Crystal; Space group; Case; Method; Remark; Result
CH3CNC(CH)CH2* on Al/Cu-terminated θ-CuAl2(101); -; -; rev-vdW-DF2; -; "shortest bond from adsorbate C to surface Al 1.96 Å; shortest bond from adsorbate N to surface Al 1.96 Å; shortest bond from adsorbate N to surface Cu 2.19 Å; shortest bond from adsorbate C to surface Cu 2.20 Å; longest C-C bond length within the adsorbate 1.50 Å; longest C-N bond length within the adsorbate 1.47 Å"
SiO2; -; recoiling Si atom, α-quartz structure, bonded to 4 O, 180-atom cell at 0 K, kicked along [0.27 -1 0.73 -0.64], 49° from pointing at a bonded neighbour, on a line that passes 1.2 Å from the O atom 3.3 Å ahead, one trajectory after a recoil of 35.7 eV; r²SCAN molecular dynamics; -; "kinetic energy of the struck atom (at 36.33 fs) 2.75 eV; kinetic energy of the struck atom (at 56.17 fs) 0.16 eV; kinetic energy of the struck atom (at 81.84 fs) 0.95 eV; kinetic energy of the struck atom (at 124.63 fs) 0.69 eV; kinetic energy of the struck atom (at 185.98 fs) 1.19 eV; kinetic energy of the struck atom (at 275.88 fs) 0.21 eV"
alpha-Al2O3; No. 167; carbon incorporated on the oxygen sublattice next to zinc incorporated on the aluminum sublattice, charge +2, C1 symmetry, local vibrational mode: the highest of 2; r2SCAN; its lab check passed, but had no case like this; "harmonic wavenumber 1024 cm-1; harmonic wavenumber (¹³C in place of ¹²C at the defect's C) 998 cm-1"
wurtzite BeO; No. 186; missing beryllium atom next to interstitial hydrogen, charge -1, Cs symmetry; r2SCAN; -; "bond length H-O (at the defect) 0.996 Å; distance H···O (to the nearest acceptor that the defect's H faces) 2.097 Å; net spin moment 0 μB"
m-HfO2(001) on a-SiO2; -; "Hf atom (bonded to 6 O at 1.95 to 2.33 Å; 2.2 Å from the defect's centre; 1.1 Å into the monoclinic HfO2 from the interface) at an O vacancy (charge +1; spin moment 1 μB; 0.8 Å into the monoclinic HfO2 from the interface) in a stack"; HSE06 ΔSCF; "atoms' shifts narrowly missed their lab check; one small model of the interface; the mean of any spin-split line; includes a move of the unpaired electrons, which photoemission may not show; the frozen core made Hf's shifts 21% too large in test molecules"; core-level Hf 4f binding-energy shift (relative to the mean line inside the monoclinic HfO2 without the defect) -0.03 eV
oxidation by aqueous H2O2 of the Si–Si bond in silicon modeled as a SiH(SiH3)2–SiH3 cluster; -; 4 further explicit waters, etchant at 1 mol/L, multistep oxidation; ωB97M-V/C-PCM//B3LYP-D4; this method missed its lab check; "Gibbs energy barrier at 25 °C (largest rise from the reactants or any minimum reached first) 144.7 kJ/mol; log10 of the Eyring rate per bond in s⁻¹ (25 °C, 1 mol/L of etchant) -12.6"
clean bixbyite Y2O3(111); -; reaction Y* + SiBr4(g) → [1 Si in Y's place, with 1 Br adsorbed]* + YBr3(g) at a top Y atom (originally bonded to 5 O), 1.94 nm² cell; rev-vdW-DF2//r²SCAN+rVV10; not checked against measurements; reaction energy of the conversion -1.96 eV
Dy2O3; Ia-3; interstitial Pd, with the pure elements as reservoirs; HSE06; "a lower state may be missing; a hybrid suits this metal reservoir poorly; the guest's 4f shell is frozen; not checked against measurements"; "formation energy with Fermi level in mid gap 3.40 eV; most stable charge with Fermi level in mid gap 1 e; formation energy with Fermi level at valence band top (charge +4) -2.95 eV; formation energy with Fermi level at valence band top (charge +3) -2.32 eV; formation energy with Fermi level at valence band top (charge +2) -1.30 eV; formation energy with Fermi level at valence band top (charge +1) 0.67 eV"
monoclinic (P21/c) ZrO2 with Y on 6.25% of the cation sites and W on 3.12% of the cation sites; -; stress-free, one quasi-random Zr29Y2WO64 cell; HSE06 on r²SCAN+rVV10 geometries; not checked against measurements; energy relative to the polar Pca21 phase -53.1 meV per formula unit
gaseous ethylmethylamine (HNEtMe); -; N atom (bonded to H and 2 C), isolated molecule; CCSD(T) with a fixed core hole on r²SCAN+rVV10 geometries; -; core-level N 1s binding-energy shift (relative to N bonded to 3 H in gaseous NH3) -0.84 eV
S diffusion along the Cu(111)/Ru(0001) coincidence interface; -; matched at 13:12 surface cells, rotated by 16.1°, Ru strained by -2.7% and -2.7%; r2SCAN; "this method missed its lab check; an idealized interface"; segregation energy from its most stable site in bulk Cu (negative if bound) -0.59 eV
interstitial H in non-crystalline In-Si oxide of metal ratio In:Si = 5:1; -; mean over samples, Fermi level at the conduction band minimum, against ½H2; HISS; "a learned potential made the glass; the activation energy is too high, to judge by measurements on In-Ga-Zn oxides"; lowest formation energy plus long-range migration barrier (charge +1) 0.44 eV
amorphous InGaZnO4 with 6.9 OH per nm²; -; reaction O-H* + W(NtBu)2(NMe2)2 → O-W(NtBu)2(NMe2)* + HNMe2 (first ligand exchange), 1.16 nm² cell; rev-vdW-DF2//r²SCAN+rVV10; "r2SCAN+rVV10 missed its lab check on barriers; one patch of a glass that a learned potential made"; overall barrier (largest rise from any state to a later one, desorption included) 0.59 eV
zinc-blende GaAs; F-43m; interstitial Mo, in its lowest form at each charge; r2SCAN; -; isotropic principal value of the elastic dipole (positive if it expands the crystal) (charge 0) 3.6 eV
a shorted capacitor of polar (Pca21) Hf0.5Zr0.5O2 (001) between Ta-ended TaN(111) electrodes; -; 8 cation planes thick, ordered alloy, rock-salt TaN strained to fit the film, abrupt single-domain model, polarization counted from cubic fluorite, with 1/2 H added for each outermost cation at its top interface; TASK on r²SCAN+rVV10 geometries; "not checked against measurements; an electrode reconstructed; such voltages were far off in lab checks, mostly with the wrong sign"; built-in voltage (top electron barrier minus bottom, at zero displacement field) -0.60 V
CH3C(CH2)OH adsorbed on the (100) facet of NiAl with Al as the terminating layer; -; -; detailed balance with unit sticking on RPBE//rev-vdW-DF2; the same calculation in rev-vdW-DF2 missed its lab check on binding energies; "log10 of the desorption rate constant in s⁻¹ (200 °C) 4.4; log10 of the desorption rate constant in s⁻¹ (300 °C) 6.8; log10 of the desorption rate constant in s⁻¹ (400 °C) 8.4"
Ge; -; substitutional iron, at the measured lattice, charge -2, spin 2, about D2d symmetry, nucleus: Ge with 4 Ge at 2.43 to 2.45 Å, 6.17 Å from the atom with the most spin, mean of 4 alike; PBEsol on HSE06 geometries; "another electronic state than HSE06's; the isotropic part lacks core polarization"; "isotropic ⁷³Ge hyperfine coupling a -3.15 MHz; axial ⁷³Ge hyperfine coupling b (A∥ = a + 2b) -0.22 MHz"
Sn diffusion along the coincidence interface of Cu(111) with C-terminated 3C-SiC(-1-1-1); -; matched at 13:9 surface cells, rotated by 13.9°, SiC strained by -1.4% and -1.4%; PBEsol; "the same calculation in r2SCAN missed its lab check; an idealized interface"; "migration barrier of the pair of substitutional Sn and a vacancy on Cu sites (along [-101]) 1.17 eV; migration barrier of the pair of substitutional Sn and a vacancy on Cu sites (along [1-21]) 1.17 eV"
amorphous oxide with a metal composition of In:Ga:Zn = 2:1:2; -; "O atom (bonded to 1 In, 2 Ga and 1 Zn; 2.84 Å from the defect) at interstitial H (charge -1; as H on metal; nearest metals Ga at 1.7 Å, In at 1.8 Å, Zn at 3.0 Å, In at 3.0 Å and Zn at 3.1 Å)"; LAK on r²SCAN geometries; "such values missed their lab check; a learned potential made the glass; usually not the lowest form at this charge; includes a lasting rearrangement of the glass"; quadrupole coupling C_Q of ¹⁷O 1.84 MHz
Ge-H bond breaking of Ge(SiH3)3-H, modeling SiGe, by water with the help of NH3 in aqueous medium; -; 3 further explicit waters, etchant at 1 mol/L, direct path with no adduct; r²SCAN-D4/SMD//B3LYP-D4; this method missed its lab check; "Gibbs energy of the reactant complex relative to the separated reactants (25 °C) 26.3 kJ/mol; Gibbs energy of the transition state relative to the separated reactants (Ge-O forms, Ge-H breaks and H transfer, 25 °C) 126.3 kJ/mol; Gibbs energy of the product complex relative to the separated reactants (25 °C) 29.8 kJ/mol"
orthorhombic TiAl2; No. 65; Cl at a vacancy of Ti near Ti on Al's site, replacing one 4j Al atom, with the a axis shorter than b; r2SCAN; not checked against measurements; formation energy relative to that of off-center Cl on Al's site, at the 4j Al site -0.05 eV
cubic ordered Mg0.75Cd0.25Te; No. 215; tin incorporated on the magnesium sublattice, an ordered alloy, in the growth that favours it most, with chemical potentials relative to the elements of 0 eV for Sn and -1.49 eV for Mg; r²SCAN+rVV10 with HSE06 band edges; not checked against measurements; "formation energy with Fermi level at valence band top (charge +2) -1.11 eV; formation energy with Fermi level at valence band top (charge +1) -0.25 eV; formation energy with Fermi level at valence band top (charge 0) 1.08 eV; formation energy with Fermi level at valence band top (charge -1) 3.99 eV; formation energy with Fermi level at valence band top (charge -2) 6.84 eV; formation energy with Fermi level in mid gap 1.08 eV"
clean Mo(110); -; "band of the symmetric Mo-C stretch of C bonded to two C and two Mo (mixed with the symmetric Mo-C stretch of CH bonded to two C and two Mo; skeletal bend at CH bonded to two C and two Mo; one mode per cell) at the reacting site after the step C5H5* → C5H4* + H* (earlier: Cp is adsorbed alone), 1.1 nm² cell"; rev-vdW-DF2; the product may have lower forms; mean length of the stretching bonds 2.294 Å
the reaction Co(acac)2* → Co(CH3C(O)CHC(CH2)O)(acac)* + H* on Co/Si-terminated CoSi(100) precovered with 10.2 H per nm²; -; 1.56 nm² cell, acac: acetylacetonate; harmonic transition-state theory on RPBE//rev-vdW-DF2; "may be too fast, as any rise to the separated fragments isn't counted; the reactant is unbound in this method, so this means little"; "log10 of the forward rate constant in s⁻¹ (200 °C) -5.0; log10 of the forward rate constant in s⁻¹ (300 °C) -2.1; log10 of the forward rate constant in s⁻¹ (400 °C) 0.0"